Calculated properties

Calculations on monoclinic ordered Sc0.25In0.5Ga0.25N in C2/m (+3% biaxial strain parallel to (010)) with r2SCAN yield a unit cell dimension a of 10.89 Å, a unit cell dimension b of 3.148 Å, a c of 5.710 Å, a calculated density of 6.888 g/cc, a ⟨dNN⟩ of 2.222 Å and a minimum distance from Ga to its nearest neighbors of 2.164 Å.